PBE+D3(BJ) predicts that a neutral W vacancy (VW) (site 3 of 3) in W3MoS7Se (P3m1, no. 156) (48-atom cell, μi = μi(pure element)) has a formation energy of 6.37 eV. HSE06@PBE gives the (010) facet of Ga3AlAs3Sb (Cm, no. 8) (4.1 Å thick film) an electron affinity of 3.42 eV. In the lab, bulk InGaZnO4 (R-3m) shows a band gap of 3.5 eV (single crystal). HSE06+D3(BJ)-ATM predicts that the (11-20) facet of IGZO (R3m, no. 160) (8.4 Å thick film) has a computed smallest direct gap of 3.004 eV. GGA-PBEsol predicts that the (110) facet of MnAu2 (I4/mmm, no. 139) (7.1 Å thick film) has a net magnetic moment of 1.40 μB per atom. r²SCAN gives a Sb-for-Ge substitution (SbGe) in pyrochlore indium germanate (site fraction 1/8) a lattice constant a of 9.838 Å, a mean distance from the doped site to its 6 nearest neighbours of 1.971 Å and a change in volume per atom of 3.099 %. LDA gives the (0001) facet of phenacite-type germanium nitride (4.6 Å thick film) an electron affinity of 5.87 eV. HSE06+D3(BJ)-ATM gives a neutral O vacancy (5-fold site) in YAlO3 (Imma) (40-atom cell) a computed widest gap near the Fermi level of 3.281 eV and a computed gap between filled and empty levels of 2.669 eV. optB88-vdW gives TaWMo10 (I4/mmm, no. 139) (remark: doubtful: it includes the strain energy of another functional's geometry) a formation energy of -0.03 eV per atom. GGA-PBEsol gives the (110) facet of rocksalt barium selenide (Fm-3m, no. 225) (11.6 Å thick film) a surface energy of 0.67 J/m². r²SCAN gives the (100) facet of In3PAsSb (Imm2, no. 44) (8.7 Å thick film) a surface energy of 0.52 J/m². GGA-PBEsol predicts that Cr substituting for Sn in HfSnS4 (Imma) (1 in 4) has a lattice constant a of 7.172 Å, a lattice constant b of 7.212 Å, a lattice constant c of 10.20 Å, a mean distance from the doped site to its 6 nearest neighbours of 2.385 Å and a change in volume per atom of -3.846 %. MACE-MPA-0 (machine-learned potential) gives a neutral O vacancy (site 2 of 6) in MgZn2O3 (P3m1) (36-atom cell, from the pure elements) a formation energy of 4.20 eV. PET-OMat-S (machine-learned potential) gives Co2PtNi9 (P-3m1) a shear modulus (Hill average) of 92.23 GPa, a Young's modulus (Hill average) of 239.5 GPa, an elastic constant C11 of 347.4 GPa, an elastic constant C12 of 134.8 GPa, an elastic constant C13 of 112.7 GPa and an elastic constant C33 of 366.7 GPa. GGA-PBEsol gives a neutral N interstitial defect (N_i) in PtPdGeSi (Pmn2_1, no. 31) (32-site supercell) a largest shift of a host atom of 0.590 Å. GGA-PBE predicts that P substituting for O (site 2 of 3) in CaMg4O5 (R-3m) (6.67% P) has a net spin moment of the cell of 1 μB and a largest spin moment on one atom of 0.684 μB. GGA-PBEsol predicts that a Tl-for-Mg substitution (TlMg) in K2MgZnF6 (Fm-3m, no. 225) (25% Tl doping) has a net spin moment of the cell of 1 μB and a largest spin moment on one atom of 0.187 μB.